Calculated properties

* oxygen vacancy near the a-La2O3/a-HfO2 interface, 5.2 Å deep in the a-HfO2 layer measured from interface 2, bonded to 3 Hf: HSE (remark: one site in one model; a metastable level; includes a wider rearrangement of the stack; not converged with the cell's size; this method missed its lab check) trap energy ET − EV for the +1/0 transition, with respect to the a-La2O3 valence band 3.44 eV, depth of the (+1/0) defect level below the conduction band edge of amorphous La2O3 1.29 eV, trap energy ET − EV for the +1/0 transition, with respect to the a-HfO2 valence band 4.18 eV, depth of the (+1/0) defect level below the conduction band edge of amorphous HfO2 1.37 eV